Simulation summary

Within r²SCAN, D011 NiAl3 is found to have a compression modulus of 126 GPa. Within r2SCAN+U, Al2VO4(PO4) [C2] is found to have a compression modulus of 7 GPa. Hf2Zr2Zn3 [I4/mmm] was studied in r²SCAN, where its compression modulus equals 116 GPa. Within PBE, ScHf2B2O [Cmmm] is found to have a compression modulus of 187 GPa.